PBE+D3(BJ) run on Ge₂CO₂ (I-4m2), -3% (001) biaxial strain finished: strain energy E_s = 20.22 meV/atom, average in-plane stress (tensile positive) = -8.989 GPa
WC run on ZrTaCN (R3m) (remark: doubtful: it includes the strain energy of another functional's geometry) finished: E_form = -1.2 eV/atom
DFT (LDA) run on cinnabar-type mercury monoxide (remark: doubtful: it includes the strain energy of another functional's geometry) finished: energy relative to the Pnma phase = 2.93 meV/atom
DFT-PBEsol run on WMoGeSi3 (Cm) finished: average volume per atom = 14 Å3/atom
PET-OMat-S (machine-learned potential) run on PtNiSi (F-43m) finished: E_form = -0.2 eV/atom
DFT-PBEsol run on Mg₅STe₄ (R3m) finished: density ρ = 3.555 g/cm^3, average nearest-neighbor distance = 2.678 Å, unit-cell edge length a = 4.434 Å, c-axis length = 54.65 Å, avg. NN distance at the Mg site (4 neighbors) = 2.725 Å
PBE+D3(BJ) run on Ta₂SSe₃ (R3m), +3% (0001) biaxial strain finished: average volume per atom = 22 Å3/atom
DFT-PBEsol run on SrCaTi2O6 (P4/mmm), on the lattice of SrCaHf2O6 (remark: doubtful) finished: m_e* = 0.63 m_0